DFT results

We ran r2SCAN on AlAg2BS4 (space group I-4) (remark: no self-trapped carrier was found) and found that its hole self-trapping energy is 0.00 eV.